Formula; Space group; System; Method; DOS near E_F (about ±0.4 eV) [states/eV per atom]
tetragonal W₃Mo₃Ni₂; P4mm; -; mBEEF; 0.835
tetragonal Au₅Ag₄; I4/mmm; neutral silver interstitial, periodic cell with 27 atoms; r2SCAN; 0.281
TaNb3AsP3; Cm; neutral As-on-P antisite (site 6 of 6), 32-atom cell; PBEsol; 0.234
CaMg4Ir; Pmma; Co substituting for Ir, 1 in 4; HSE06; 0.435
CaIr2Sn2; Cmme; -; rev-vdW-DF2; 0.482
orthorhombic Au₃Cu₁₃; Amm2; -; r2SCAN+SOC; 0.283
trigonal PtSeTe; P-3m1; -; rev-vdW-DF2; 0.360
V2PdCu; P4/mmm; Ag substituting for Cu, 1 in 8; HSE06; 0.626